Formula  Case  Method  Remark  Quadrupole coupling C_Q of ¹⁷O [MHz]
amorphous InGaZnO4 of low density (5.24 g/cm³)  O atom (bonded to 1 In, 1 Ga and 1 Zn; 3.16 Å from the defect) at an O vacancy holding two H (charge 0; as two H on metals; the missing O was bonded to 2 In and 2 Zn; nearest metals In at 1.9 Å, In at 2.2 Å, Zn at 2.3 Å, Zn at 2.3 Å and Ga at 3.4 Å)  LAK on r2SCAN geometries  such values missed their lab check; a learned potential made the glass  4.35